## bare β-Si3N4(10-10), C atom (bonded to 2 H, C and Zn; C-C 1.53 Å, C-Zn 1.99 Å) of intact adsorbed ZnEt2, coverage 0.76 per nm²
HSE06 ΔSCF on r2SCAN+rVV10 geometries results
remark: not checked against measurements; at best metastable, as a reacted form is lower
C 1s BE shift from C bonded to 2 H, C and Zn in gaseous ZnEt2: -1.72 eV

## a single Au adatom at an A step (with a square microfacet) of Hf(0001)
DFT-PBEsol results
remark: the same calculation in r2SCAN+rVV10 missed its lab check on metal adatoms
adatom adsorption energy at the lower step edge, referenced to the isolated atom (negative if bound): -5.248 eV

## amorphous In-Ga-Zn-O (In:Ga:Zn = 1:3:6), O atom (bonded to 2 Ga and 1 Zn; 2.85 Å from the defect) at interstitial H (charge -1; as a hydroxyl; nearest metals Zn at 2.4 Å, Ga at 2.4 Å, Zn at 2.5 Å, Zn at 2.6 Å and Ga at 2.6 Å)
DFT (r2SCAN) results
remark: not checked against measurements; a learned potential made the glass; metals trap two of the electrons, and in HSE06 such forms are almost never as stable as charge +1; includes a lasting rearrangement of the glass; without the cell's charged background, about 0.2 eV higher per unit of positive charge; with the core hole its sign may differ
initial-state O 1s binding energy relative to the average for oxygen in the defect-free film: -0.24 eV
initial-state ΔBE(O 1s) vs. the same atom without the defect: -0.08 eV

## m-HfO₂, S-W pair (SO–WHf), charge +1, spin 1/2, on the O site with 4 Hf at a mean 2.20 Å, about C1 symmetry, nucleus: W with 6 O at 1.86 to 2.37 Å and 1 S at 2.27 Å, part of the defect and with the most spin
r2SCAN on HSE06 geometries results
net unpaired spin inside the atomic Voronoi polyhedron: 0.719 electrons

## elementary step *H₂O₂ → 2 *OH on Rh(111) in the presence of 9.9 preadsorbed CO species per nm², 1.01 nm² cell
harmonic transition-state theory on RPBE//rev-vdW-DF2 results
base-10 logarithm of the per-site reverse rate constant in s⁻¹ at 300 °C and unit coverages: -6.4

## Au [Fm-3m, no. 225], Al on Au's site at the coherent twin boundary on (111), relative to its site in the bulk
r2SCAN (VASP) results
remark: not checked against measurements
site energy at 0.0 Å from the fault center (hexagonal stacking): -0.016 eV
site energy at 2.4 Å from the fault center (cubic stacking): -0.008 eV
site energy at 4.8 Å from the fault center (cubic stacking): -0.004 eV

## ZrO₂:Nd (Pca2₁, 6.25% cation-site substitution, 1.56% of O sites vacant for charge balance), clamped to the polar phase's (001) plane at -2% biaxial strain, in its own lowest orientation, one quasi-random Zr30Nd2O63 cell
r2SCAN+rVV10 results
average Bader charge per Nd atom: 2.20 e
average Bader charge per Zr atom: 2.68 e
average Bader charge per O atom: -1.35 e

## reaction producing Hf(OH)₃(OOH) plus Y(OH)₃(H₂O) from Y(OH)₂(OHf(OH)₃)(H₂O) and H₂O₂ in aqueous medium, undissociated molecules at 1 mol/L in pure water, no explicit solvent
LC-ωPBE-D3(BJ)/SMD//B3LYP-D4 results
remark: checked against only a few measurements
free energy of reaction ΔGr (T = 25 °C): 13.3 kJ mol⁻¹

## amorphous In-Zn oxide (In:Zn = 1:5), Zn atom (bonded to 5 O at 1.99 to 2.14 Å), defect-free, quenched sample 4
HSE06 on r2SCAN geometries results
remark: such values missed their lab check; a learned potential made the glass
zinc-67 quadrupolar coupling C_Q: -9.0 MHz

## gas-phase reaction Pd(OH)[MeC(NMe)2] → Pd(OH) + MeC(NMe)2, Me-amd: N,N'-dimethylacetamidinato
r2SCAN-D4//ωB97X-D3(BJ) results
remark: not checked against measurements
bond strength (BDE, 0 K): 2.96 eV

## TiN(111), with a full layer of F in the places of the next N, recoil ejection of N from the surface, kick along the outward normal to the N atom, which has 6 N-Ti bonds to the surface and lies 2.45 Å below the highest atom, 0.93 nm² cell at 0 K
r2SCAN molecular dynamics results
remark: not checked against measurements; it probably has to squeeze past another atom; from the kinematics of one elastic head-on hit from behind, so not a sputtering threshold
binary-collision lower limit on the He ion energy needed for the threshold recoil: 24.8 eV
binary-collision lower limit on the Ne ion energy needed for the threshold recoil: 17.7 eV
binary-collision lower limit on the Ar ion energy needed for the threshold recoil: 22.3 eV
binary-collision lower limit on the Kr ion energy needed for the threshold recoil: 34.9 eV
binary-collision lower limit on the Xe ion energy needed for the threshold recoil: 49.2 eV
knock-on threshold (incident electron energy): 99.6 keV

## IrAl₃ [P6₃/mmc, no. 194], Na3As-type structure, in shear on (01-10) along [2-1-10], other stresses relaxed
DFT-PBEsol results
Cauchy shear stress at 19.2% shear strain: 8.39 GPa
Cauchy shear stress at 19.7% shear strain: 8.40 GPa